With r²SCAN on r²SCAN+rVV10 geometries, we obtain for a β-Ga2O3 film (C2/m phase, (001) orientation, free-standing, 6 cation layers) (indexed on a 12.2 × 3.0 × 5.8 Å cell, bare) (remark: not checked against measurements) a specific surface energy (mean of both faces) of 1.61 J m-2, an energy relative to the bulk β (C2/m) phase of 312.6 meV per cation and a size of the vacuum-level shift from one face to the other of 0.00 eV.

With r²SCAN on r²SCAN+rVV10 geometries, we obtain for a free-standing (111) slab of polar orthorhombic (Pca21) Hf0.5Zr0.5O2 with 5 cation layers (polar axis c, Hf and Zr in alternate planes, with 1 × (O replaced by N on the positive face and O replaced by F on the negative face) per 45 Å² cell) (remark: not checked against measurements) a specific surface energy (mean of both faces, relative to the crystal and free HF and NH3 and H2O at 0 K) of 1.44 J m-2, an energy relative to the bulk monoclinic (P21/c) phase and free HF and NH3 and H2O at 0 K of 461.1 meV per cation, an energy of the parent bulk crystal relative to the bulk monoclinic (P21/c) phase of 54.6 meV per cation, an energy change from the bare film (per pair of charges put on the faces, taking up HF and NH3 and giving off H2O, negative if favorable) of 0.120 eV and a vacuum level of the positively polarized surface relative to the negatively polarized surface of -0.26 eV.